Within PBE0-D3(BJ), gaseous Cu(nacnac)(OH2) (nacnac: N,N'-dimethyl-2,4-pentanediiminato) is found to have a d_min(Cu-N), central atom to ligand of 1.890 Å, an upper end of the range of central Cu to ligand N distances of 1.898 Å, a Cu-O bond length (central atom to ligand) of 2.133 Å, an intrinsic atomic orbital charge on the central Cu of 0.65 e and a central-atom Cu charge from Bader charge analysis of 0.60 e.